Calculated properties

According to DFT-r2SCAN, Zn4Mg8La (I4/mmm) has an absorption cross section per particle volume (C_abs/V) for a small sphere immersed in water, 400 to 700 nm of 10 μm²/μm³ and an absorption cross section per particle volume (C_abs/V) for a small sphere immersed in water, 700 to 1350 nm of 2.6 μm²/μm³.
According to DFT-r2SCAN, Ir3TaZr2 (Immm) has an absorption cross section per particle volume (C_abs/V) for a small sphere immersed in water, 400 to 700 nm of 9.2 μm²/μm³ and an absorption cross section per particle volume (C_abs/V) for a small sphere immersed in water, 700 to 1350 nm of 4.2 μm²/μm³.
At the DFT-r2SCAN level, Zn11Pr3 (Immm) shows an absorption cross section per particle volume (C_abs/V) for a small sphere immersed in water, 400 to 700 nm of 14 μm²/μm³ and an absorption cross section per particle volume (C_abs/V) for a small sphere immersed in water, 700 to 1350 nm of 4.5 μm²/μm³.
At the DFT-r2SCAN level, Bi2MgSc6 (P-62m) shows an absorption cross section per particle volume (C_abs/V) for a small sphere immersed in water, 400 to 700 nm of 18 μm²/μm³ and an absorption cross section per particle volume (C_abs/V) for a small sphere immersed in water, 700 to 1350 nm of 6.5 μm²/μm³.